HISS run on Hf1 S4 Sn1, P-on-S substitution (next to 1 Hf and 2 Sn) in a sheet, P doping level: 12.5% (remark: doubtful) finished: EA = 5.6 eV
HSE06 run on Hf3PtS8, neutral S vacancy (site 2 of 4) in a sheet, 36-atom cell finished: EA = 4.7 eV
LDA run on Ga5 N2 P3 (space group Imm2), (100) surface, t_film = 5.4 Å finished: EA = 4.7 eV
HISS run on Hf1 O6 Pb1 Sr2 (space group P21/c), (010) surface, t_film = 8.8 Å finished: EA = 3.8 eV
HSE06 run on brookite titanium(IV) oxide, (010) surface, t_film = 13.8 Å finished: EA = 5.1 eV; vs lab value: TiO2 (phase not stated): electron affinity = 3.9 eV
HSE12 run on SrZrO3 (space group C2/c), (110) surface, 11.1 Å film finished: EA = 1.9 eV
r2SCAN run on Ag2 F5 Zn1 (space group Cmcm), (110) surface, t_film = 8.0 Å finished: EA = 6.8 eV
HSE06 run on AgZnPO4 (space group I-4), (100) surface, 12.8 Å film finished: EA = 4.2 eV